Simulation summary

MoRh₂Cu (I4/mmm, #139); r2SCAN; real part of the dielectric function at 633 nm 7.4; ε2 at 633 nm 36
LaRhGa₂Si (Imm2, #44); r2SCAN; real part of the dielectric function at 633 nm 5.6; ε2 at 633 nm 21
Y₅Ag₂Sb (I4/mcm, #140); r2SCAN; real part of the dielectric function at 633 nm -4.3; ε2 at 633 nm 12
Ti₂Ir₃Ga₂ (R3̄m, #166); r2SCAN; real part of the dielectric function at 633 nm 13; ε2 at 633 nm 18
La2Cu2AsO2S (P4mm); r2SCAN; real part of the dielectric function at 633 nm 6.0; ε2 at 633 nm 0.85
Ni₃IrSi₂ (Pmc2₁, #26); r2SCAN; real part of the dielectric function at 633 nm 2.9; ε2 at 633 nm 18
FeNi3B2 (Fmm2); r2SCAN; real part of the dielectric function at 633 nm 1.1; ε2 at 633 nm 22
Ti₉GaAl₂ (P4/mmm, #123); r2SCAN; real part of the dielectric function at 633 nm -0.45; ε2 at 633 nm 24